Formula & Symmetry & Functional & Remark & Energy of formation [eV/atom] \\
\hline
ordered In$_{0.5}$Ga$_{0.5}$As & Amm2, orthorhombic & r²SCAN & - & -0.4 \\
Nb$_3$S$_4$ & P6$_3$/m, hexagonal & PBEsol & - & -1.3 \\
CuPt-ordered InAlP2 & R3m & PET-OMat-S (machine-learned potential) & - & -0.4 \\
In4TeSe2S & Cm & r²SCAN & doubtful: it includes the strain energy of another functional's geometry & -0.6 \\